First-principles data

At the PBEsol level, Ta8Ti7SrC16(132) in P-1 shows a workfunction of 3.53 eV.
According to r²SCAN, NiGe8Si56 in P-43m (spin-paired calculation) has a calculated band gap of 0.25 eV.